{"formula": "ScHf4N5", "sg": "R-3m, #166", "case": "single silver impurity atom", "xc": "DFT-r2SCAN", "E_sol(Ag) [eV]": 2.17, "solution enthalpy ΔH_sol of Ag at the solid solubility limit [eV]": 2.17, "Ag-induced volume change per dopant atom [Å³]": 3.5}
{"formula": "FeCo7", "sg": "Fm-3m, #225", "case": "single silver impurity atom", "xc": "DFT-r2SCAN", "E_sol(Ag) [eV]": 1.59, "solution enthalpy ΔH_sol of Ag at the solid solubility limit [eV]": 1.59, "Ag-induced volume change per dopant atom [Å³]": 5.7}